First-principles data

the reaction CHC(O)CHC(C)O* + O* → CC(O)CHC(C)O* + OH* on the Mo(111) surface was studied in RPBE//rev-vdW-DF2, where its activation energy relative to the separately adsorbed reactants equals 1.08 eV.
the reaction Rh(acac)(cod)* + O* → Rh(cyclo[CH2CH2CHCHCH2CHCHCH])(acac)* + OH* on Rh(211) (acac: acetylacetonate, cod: 1,5-cyclooctadiene) was studied in RPBE//rev-vdW-DF2 (remark: further bonds break past the saddle), where its activation energy relative to the separately adsorbed reactants equals 1.54 eV.